First-principles data

[PBEsol on HSE06 geometries] wurtzite GaN (space group P63mc), S–Mn complex (SN–MnGa), charge 0, spin 5/2, about Cs symmetry: N↑ − N↓ summed over all Ga atoms = 0.19 electrons, N↑ − N↓ summed over all Mn atoms = 4.26 electrons, N↑ − N↓ summed over all N atoms = 0.45 electrons, N↑ − N↓ summed over all S atoms = 0.10 electrons
[PBEsol on HSE06 geometries] cubic GaP, vacancy–Zn complex (VP–ZnGa), charge +1, spin 1/2, about C3v symmetry (remark: this charge is never the stable one): N↑ − N↓ summed over all Ga atoms = 0.69 electrons, N↑ − N↓ summed over all P atoms = 0.26 electrons, N↑ − N↓ summed over all Zn atoms = 0.05 electrons
[HSE06] beta-Ga2O3, Li–Zn complex (Li_{i}–Zn_{Ga}), charge +1, spin 1/2, on the Ga site with 4 O at a mean 1.84 Å, about C1 symmetry: N↑ − N↓ summed over all Ga atoms = -0.02 electrons, N↑ − N↓ summed over all Li atoms = 0.00 electrons, N↑ − N↓ summed over all O atoms = 1.02 electrons, N↑ − N↓ summed over all Zn atoms = 0.00 electrons
[r2SCAN on HSE06 geometries] monoclinic GaInO4Zn (space group P2/m), W–Li complex (WIn–LiZn), Ga and Zn ordered in rows, charge +1, spin 1/2, on the In site with 6 O at a mean 2.19 Å, about C1 symmetry (remark: sensitive to the k-mesh): N↑ − N↓ summed over all Ga atoms = 0.01 electrons, N↑ − N↓ summed over all In atoms = 0.04 electrons, N↑ − N↓ summed over all Li atoms = 0.00 electrons, N↑ − N↓ summed over all O atoms = 0.20 electrons, N↑ − N↓ summed over all W atoms = 0.74 electrons, N↑ − N↓ summed over all Zn atoms = 0.00 electrons